Computed values

a-InGaZnO4 (cooling rate 270 K/ps), O atom (bonded to 1 In, 1 Ga and 2 Zn; 3.63 Å from the defect) at an O vacancy holding two H (charge +2; as one H on metal and a hydroxyl; the missing O was bonded to 2 In and 1 Ga; nearest metals Ga at 1.8 Å, In at 2.4 Å, Zn at 2.9 Å, In at 3.0 Å and In at 3.7 Å) / r2SCAN meta-GGA (remark: such values missed their lab check; a learned potential made the glass) / C_Q (e²qQ/h) of ¹⁷O: -2.93 MHz / EFG asymmetry parameter η: 0.37